Simulation summary

Task: estimate the HSE06 result for V_O–N complex near the a-HfO₂/a-InGa₃Zn₂O₈ interface (depth in a-HfO₂ = 5.8 Å, relative to interface 1) (remark: one site in one model; includes a wider rearrangement of the stack; this method missed its lab check).
Answer: transition level above valence band of amorphous InGa3Zn2O8 (+5/+4) 2.05 eV